1. slab model of the orthorhombic Pca21 HfO2 (010) surface (free-standing, 4 cation layers), polar c axis, bare surfaces: PBEsol on r²SCAN+rVV10 geometries (remark: not checked against measurements) parent-crystal ΔE vs. bulk monoclinic (P21/c) 60.0 meV per cation
2. Ga-doped wurtzite Al0.67Sc0.33N with Ga on 16.7% of cation sites, cell and ions relaxed to zero stress, single Al24Sc16Ga8N48 SQS cell: HSE06 on r²SCAN+rVV10 geometries (remark: this method missed its lab check) calculated band gap (counting any defect levels) 4.58 eV